Computed values

Calculations on the Σ87 (11 -7 2)[11-2] symmetric tilt grain boundary in bcc Mo with r²SCAN (remark: not checked against measurements) yield a work of separation of 4.42 J/m².
With r²SCAN, we obtain for a Ga atom (bonded to 4 O; 2.78 Å from the defect) at interstitial H (charge +1; as a hydroxyl; nearest metals In at 2.6 Å, In at 2.7 Å, Ga at 2.8 Å, In at 2.8 Å and Ga at 2.9 Å) in amorphous In-Ga oxide (In:Ga = 1:1) (remark: not checked against measurements; a learned potential made the glass; without the cell's charged background, about 0.2 eV higher per unit of positive charge; with the core hole its sign may differ) an initial-state Ga 1s binding-energy shift (relative to its element's mean in the defect-free film) of 0.71 eV and an initial-state Ga 1s binding-energy shift (relative to the same atom without the defect) of 0.15 eV.
With r2SCAN-D4//ωB97X-D3(BJ), we obtain for the gas-phase dissociative ionization e⁻ + GaOCl → GaCl + O⁺ + 2 e⁻ (remark: not checked against measurements) a thermochemical threshold energy at 0 K of 16.94 eV.
With r2SCAN + SOC + Boltzmann transport with a constant mean free path, we obtain for C15 TaV2 (space group Fd-3m, cubic) (structure optimized with r2SCAN) (remark: the same calculation in r2SCAN missed its lab check) an ordinary weak-field Hall coefficient at 295 K (negative if electron-like) of 1.99 ×10⁻¹⁰ m³/C.
With r²SCAN, we obtain for a Zn atom (bonded to 4 O; 2.54 Å from the defect) at an O vacancy (charge +2; the missing O was bonded to 2 In and 2 Zn; nearest metals Zn at 2.1 Å, In at 2.4 Å, In at 2.5 Å, Zn at 2.5 Å and In at 3.2 Å) in amorphous In-Ga-Zn oxide (In:Ga:Zn = 3:1:2) (remark: such values missed their lab check; a learned potential made the glass) a quadrupole coupling C_Q of ⁶⁷Zn of 20.5 MHz and a field-gradient asymmetry η of 0.66.
With PBEsol (partly with r2SCAN force constants) + T-matrix and Boltzmann transport, we obtain for a vacancy on Al's site in wurtzite AlN (space group P63mc) (charge -3, no free-carrier scattering, 1e20 defects/cm³, averaged over directions) (remark: the same calculation in r2SCAN missed its lab check on dopants that give free carriers; the defect's scattering is probably a little low; a lower structure may have been missed; this charge state may not be the stable one; rough, as a distortion around the defect is nearly unstable) a reduction of the lattice thermal conductivity at 300 K of 61 % and an added thermal resistivity at 300 K of 5.1 m K/kW.
With r2SCAN-D4//ωB97X-D3(BJ), we obtain for gaseous MoO2Cl(OiPr) (name: chloro(isopropoxo)dioxomolybdenum) (remark: not checked against measurements; the ion is at best metastable) an adiabatic ionization energy of 9.97 eV.
With HISS, we obtain for a V_O + NH complex near the a-Al2O3/a-InGaZn4O7 interface (d_int = 0.2 Å (in a-Al2O3, from interface #1)) (remark: one site in one model; one charge is only metastable; the glass itself may hold the carrier; the passivant doesn't stay bonded at the defect; the same calculation in HSE06 missed its lab check) a transition level above valence band of amorphous InGaZn4O7 (0/-2) of 4.37 eV.
With B3LYP-D4/C-PCM, we obtain for Si–Ge bond cleavage in SiH2(OH)-Ge(GeH3)3 (a cluster model of SiGe) by HF in aqueous solution (3 extra explicit H2O, [etchant] = 1 M, associative pathway) (remark: this method missed its lab check; ωB97M-V's barriers for Ge and SiGe are far above those from measured etch rates) a Gibbs energy rise at 25 °C (between the two points that set ωB97M-V's barrier) of 67.3 kJ/mol.
Calculations on Cu on Ti's site in alpha-Ti (space group P63/mmc) with r²SCAN (remark: the same calculation in PBEsol missed its lab check) yield a lowest principal value of the elastic dipole (positive if it expands the crystal) of -4.9 eV, a middle principal value of the elastic dipole (positive if it expands the crystal) of -4.9 eV and a highest principal value of the elastic dipole (positive if it expands the crystal) of -4.4 eV.
With PBE0-D3(BJ)//ωB97X-D3(BJ), we obtain for gaseous MoOF2⁻ (doublet, anion of: difluorooxomolybdenum) an electronic energy of the quartet relative to the doublet of 0.24 eV.
Calculations on the aqueous reaction H3PO4 + Y(OH)2(OYF(OH)(H2O))(H2O) → YF(OH)(OP(O)(OH)2)(H2O) + Y(OH)3(H2O) (un-ionized molecules at 1 M in pure water, without explicit solvation) with DLPNO-CCSD(T)/CBS//B3LYP-D4 plus ωB97M-V/SMD solvation (remark: checked against only a few measurements) yield a Gibbs energy of reaction at 25 °C of -35.2 kJ/mol.
Calculations on the splitting of the silicon model compound Si(OH)3-SiH3 at the Si-Si bond by HF in water (1 further explicit water, etchant at 1 mol/L, associative path) with r2SCAN-D4/SMD//B3LYP-D4 (remark: this method missed its lab check; the change with temperature is unreliable) yield a log10 of the Eyring rate per bond in s⁻¹ (80 °C, 1 mol/L of etchant) of -1.9.
With HSE06-D3//r2SCAN+rVV10, we obtain for EtI adsorbed on bare α-MoO3(010) (0.77 intact molecules per nm²) (remark: not checked against measurements) an adsorption energy (negative if bound) of -0.41 eV.
With LAK on r2SCAN geometries, we obtain for GaN in the P63mc structure containing 9.2×10²⁰ tin impurities per cubic centimeter on 2.08% of the gallium lattice positions (periodically doped with neutral impurities, r2SCAN cell parameters from before doping, excluding SOC) (remark: not checked against measurements) a Fermi level above the conduction band edge of 1.064 eV.
With HSE, we obtain for the F–H complex (F_O–H_i) in ordered Hf0.5Zr0.5O2 (space group Pc, monoclinic) (polar orthorhombic phase, Hf and Zr in alternate (001) planes, charge -1, spin 1/2, on the O site with 1 Hf and 2 Zr at a mean 2.11 Å, about C1 symmetry, nucleus: Zr with 6 O at 2.12 to 2.48 Å, 1 F at 2.15 Å and 1 H at 2.16 Å, with the most spin) (remark: not checked against measurements; this charge is never the stable one) a quadrupole coupling eQVzz/h of ⁹¹Zr of 33.1 MHz and a field-gradient asymmetry η of 0.65.
Calculations on a Ga atom (neighbours O at 1.86, 1.87, 1.90, 1.95 and 2.17 Å; nearest metal In at 3.04 Å; 2.59 Å from the defect) at interstitial H (charge +1; as a hydroxyl; nearest metals Ga at 2.4 Å, Ga at 2.6 Å, Zn at 2.6 Å, Zn at 2.9 Å and Ga at 3.0 Å) in amorphous InGaZnO4 of low density (5.53 g/cm³) with r2SCAN ΔSCF (remark: not checked against measurements; a learned potential made the glass; without the cell's charged background, about 0.2 eV higher per unit of positive charge) yield a core-level Ga 2p binding-energy shift (relative to its element's mean in the defect-free film) of 0.22 eV.
Calculations on the reaction RuO4* → RuO3* + O* on Ru(0001) precovered with 7.9 CO per nm² (1.02 nm² cell) with r2SCAN+rVV10//rev-vdW-DF2 (remark: the same calculation in rev-vdW-DF2 missed its lab check on clean surfaces' barriers; the top lies below the separated reactants or products) yield a reverse activation barrier from the separately adsorbed products of 1.05 eV and an energy of the transition state relative to the gas-phase reactant of -4.24 eV.
With r2SCAN on HSE06 geometries, we obtain for Cu on Si's site in α-quartz SiO2 (space group P3221) (charge -2, spin 1/2, about C2 symmetry, nucleus: O with 2 Si at 1.61 to 1.65 Å, 4.4 Å from the atom with the most spin, mean of 2 alike) (remark: in a test radical the isotropic part was over 25% off the all-electron value) an isotropic ¹⁷O hyperfine coupling a of -0.81 MHz and an axial ¹⁷O hyperfine coupling b (A∥ = a + 2b) of -0.68 MHz.
Calculations on an O atom (bonded to 3 In at 2.02 to 2.19 Å) in glassy In2O3 (quenched sample no. 3, free of defects) with r2SCAN with semicore states (remark: such values missed their lab check; a learned potential made the glass) yield a quadrupole coupling C_Q of ¹⁷O of 5.10 MHz.
With r2SCAN + Boltzmann transport with a constant relaxation time, we obtain for L10 TiGa (space group P4/mmm, tetragonal) (structure optimized with r2SCAN) (remark: this method missed its lab check on Hall coefficients for a constant mean free path) an ordinary weak-field Hall coefficient at 295 K (negative if electron-like) (field along a) of -0.824 ×10⁻¹⁰ m³/C, an ordinary weak-field Hall coefficient at 295 K (negative if electron-like) (field along c) of -0.851 ×10⁻¹⁰ m³/C and an ordinary weak-field Hall coefficient at 295 K (negative if electron-like) (averaged over directions) of -0.833 ×10⁻¹⁰ m³/C.
Calculations on a Si dangling bond back-bonded to three C atoms near the interface of SiO2 on the polar (0001) and (000-1) faces of 4H-SiC (0.8 Å into the 4H-SiC from interface 1, the Si face, (0001), of 4H-SiC against SiO2, total charge 0, reaction: Si• + HCl → Si-Cl + H) with HISS (remark: one path at one site in one model; the released atom ends up bonded, not free; an end point may not be fully relaxed; the reactants have a lower arrangement; not checked against measurements) yield an energy of the initial state relative to the neutral dangling bond alone and HCl in the gas of 0.71 eV.
Calculations on the surface reaction Ti(C2H5)I3* → Ti(C2H4)I3* + H* on the Al-terminated γ-TiAl(110) surface with harmonic transition-state theory on rev-vdW-DF2 (remark: this method missed its lab check on barriers; further bonds break past the saddle) yield a log10 of the forward rate constant in s⁻¹ (200 °C) of 4.3, a log10 of the forward rate constant in s⁻¹ (300 °C) of 5.9, a log10 of the forward rate constant in s⁻¹ (400 °C) of 7.0 and a log10 of the backward rate constant in s⁻¹ (300 °C, per site at unit coverages) of 5.6.
Calculations on F on O's site in amorphous In-Ga-Zn oxide (In:Ga:Zn = 2:1:3) (at an O site originally bonded to In at 2.10 Å, In at 2.10 Å, Zn at 2.17 Å, In at 2.26 Å) with DD-PBE0 (remark: a learned potential made the glass; not checked against measurements; one site in one model) yield a transition level below conduction band (+1/-1) of -0.99 eV.
With transition-state theory on ωB97M(2)//PBE0-D3(BJ), we obtain for the gas-phase reaction In(NMe2)3 + H2O → In(NMe2)2(OH) + HNMe2 (remark: not checked against measurements; the saddle lies below the separated products; the reactants first form a complex; the barrier from the reactants' complex may be much higher) a log10 of the rate per molecule in s⁻¹ under 100 Pa of the co-reactant (200 °C) of 6.7, a log10 of the rate per molecule in s⁻¹ under 100 Pa of the co-reactant (300 °C) of 5.9 and a log10 of the rate per molecule in s⁻¹ under 100 Pa of the co-reactant (400 °C) of 5.4.
Calculations on randomly distributed Si_Rh substitutional defects in RhSi (rhodium silicide) (space group Pnma, orthorhombic) (Rh-site fraction 6%, overall site fraction 3.0/100) with GGA-PBEsol (remark: a cell changed shape, which a film might not allow) yield a shortest distance from Rh to the nearest Rh of 2.76 Å, a shortest distance from Rh to the nearest Si of 2.30 Å and a shortest distance from Si to the nearest Si of 2.39 Å.
Calculations on an adsorbed cobalt cluster of 2 atoms on clean TiN(100) (minimum-energy surface-parallel geometry) with r2SCAN+rVV10 yield a shortest Co-Co distance within the cluster of 2.22 Å, a shortest distance to a surface N atom of 1.82 Å, a net Bader charge on the cluster of -0.15 e, a net Hirshfeld spin moment on the cluster of 3.6 μB and an adhesion energy against the free cluster frozen in this shape (positive if bound) of 3.77 eV.
With HISS, we obtain for V_O near the a-Al2O3/a-In3GaZn2O8 interface (distance to interface 2 = 5.2 Å, in a-In3GaZn2O8, nearest neighbors 2 × In, 2 × Zn) (remark: one site in one model; a metastable level in HSE06; the glass itself may hold the carrier; the same calculation in HSE06 missed its lab check) a transition level above valence band of amorphous In3GaZn2O8 (+1/0) of 2.41 eV.
With GGA-PBEsol, we obtain for a 4-atom Re cluster on W(110) (unreacted with the surface) (remark: the same calculation in r2SCAN+rVV10 missed its lab check) an energy of the heaped or upright form less the flat-lying form of 2.43 eV.
With HSE06 (partly with r2SCAN force constants) + T-matrix and Boltzmann transport, we obtain for substitutional Hf (HfGe) in diamond-cubic Ge (charge q = 0, off-site relaxation of Hf, quasi-interstitial beside the vacant site) (remark: the same calculation in r2SCAN missed its lab check; rough, as its electronic state depends on the k-points) a threshold defect concentration (lowering the lattice thermal conductivity at 300 K by 10%) of 1.2e+18 cm⁻³ and a threshold defect concentration (lowering the lattice thermal conductivity at 300 K by 50%) of 2.4e+19 cm⁻³.
Calculations on reconstructed hydroxylated hexagonal La2O3(0001) (OH-terminated) with 0.8 OH/nm² replaced by Cl (cell area 1.20 nm²) with r2SCAN+rVV10 (remark: from a provisional projection) yield a mean ICOHP of the intact back bonds to O before the modification (surface La bonded to 1 Cl of the added atoms) of -3.16 eV and a mean ICOHP of the intact back bonds to O after the modification (surface La bonded to 1 Cl of the added atoms) of -3.27 eV.
Calculations on CaZrO3 perovskite (pseudomorphic (001) layer, equibiaxial strain -2%, crystal symmetry P21/m, pseudocubic axis convention a ≤ b) with PBEsol on r2SCAN+rVV10 geometries (remark: not checked against measurements) yield a mean Born effective charge of O along a of -2.78 e, a mean Born effective charge of O along b of -2.69 e and a mean Born effective charge of O along c of -2.74 e.